Computed values

Na2PdH6 in Fm-3m, (111) surface, 4.2 Å film by PBEsol -> ionization energy 5.61 eV
Pt1 Sn3 Sr3 in P1̄, triclinic, V_{Sr}⁰ (15-fold site), cell size N_atoms = 28 by r2SCAN -> mean outward shift of the defect site's first shell of neighbours -0.035 Å, largest shift of a host atom 0.742 Å
Hg2 Mg1 Te3 in Imm2, orthorhombic, Ga_{Mg}, 1 out of 5 by BEEF-vdW (remark: doubtful: it includes the strain energy of another functional's geometry) -> substitution energy 1.28 eV
Al3 Ga3 N5 P1 in Cm, monoclinic, V_{Ga}⁰ (site 3 of 3), cell size N_atoms = 36 by v2-sregTM -> calculated widest gap near the Fermi level 0.881 eV, calculated gap between filled and empty levels 0.000 eV